HfVSe4 in R-3m; DFT-PBEsol; formation energy: -0.68 eV/atom
Ca2In2O5 in Pmm2, no. 25; DFT (LDA); formation energy: -2.45 eV/atom
Al3Te4 in Fd-3m, no. 227; PET-MAD-S 1.6 (machine-learned potential); formation energy: -0.44 eV/atom
Ti2RuCu in P21/m; rev-vdW-DF2 (remark: doubtful: it includes the strain energy of another functional's geometry); formation energy: -0.19 eV/atom
Pb2HgB2O6 in R-3m, no. 166; DFT-r2SCAN; formation energy: -1.66 eV/atom
ordered Si2.5Ge0.5C2 in R3m, no. 160; DFT (LDA) (remark: doubtful: it includes the strain energy of another functional's geometry); formation energy: -0.03 eV/atom
CaPd2As2 in I4/mmm, no. 139; DFT (LDA) (remark: doubtful: it includes the strain energy of another functional's geometry); formation energy: -0.74 eV/atom
Nb5Sn3 in I4/mcm, no. 140; PET-OMAD-S (machine-learned potential); formation energy: -0.13 eV/atom